{"formula": "Ca₂LaGaN", "sg": "P4/mmm", "xc": "DFT-r2SCAN", "log moment slope with log volume": 2.83, "hydrostatic bulk modulus [GPa]": 59.1}
{"formula": "VCrRh₆", "sg": "P6̄m2", "xc": "DFT-r2SCAN", "plasma frequency [eV]": 4.42, "rms Fermi velocity [×10⁵ m/s]": 3.60, "resistivity times mean free path [×10⁻¹⁶ Ω m²]": 9.56, "lowest plasma frequency [eV]": 3.81, "highest plasma frequency [eV]": 4.70, "resistivity times mean free path along best axis [×10⁻¹⁶ Ω m²]": 8.66}